We ran DD-RSH-CAM on Bi on Si's site in Si2ON2 (Cmc21) (remark: spin-orbit coupling matters here, and is left out; a charge may not be stable; an unsure finite-size correction; the carriers may be the host's own; the host's gap may be too wide; this method missed its lab check) and found that its trap depth Ec − Et (5-/4-) is 0.25 eV.